DFT results

formula & space group & system & functional & remark & result \\
\hline
rhodium monosilicide (RhSi) & Pnma & off-stoichiometric, +0.2 at.% Rh & PBEsol + dilute-defect thermodynamics & the same calculation in r2SCAN missed its lab check on diffusion in compounds; a lower path may exist & sum of effective vacancy formation and migration energies for Rh vacancy diffusion along b at 300 °C 6.54 eV; E$_a$ = E$_f$ + E$_m$ for diffusion along [010] mediated by Rh antisite-vacancy pairs at 300 °C, effective value 1.10 eV; E$_a$ = E$_f$ + E$_m$ for diffusion along [010] mediated by Si antisite-vacancy pairs at 300 °C, effective value 11.97 eV; effective E$_a$ of diffusion by the divacancy mechanism at 300 °C, b direction, sum of formation and migration energies 5.03 eV \\
Rh$_2$Si & Pnma & off-stoichiometric, +0.2 at.% Si & PBEsol + dilute-defect thermodynamics & the same calculation in r2SCAN missed its lab check on diffusion in compounds & sum of effective vacancy formation and migration energies for Rh vacancy diffusion along b at 300 °C 1.68 eV; E$_a$ = E$_f$ + E$_m$ for diffusion along [010] mediated by Si antisite-vacancy pairs at 300 °C, effective value 1.47 eV; sum of effective formation and migration energies for Rh interstitial diffusion along b at 300 °C 5.50 eV; sum of effective formation and migration energies for Si interstitial diffusion along b at 300 °C 2.61 eV \\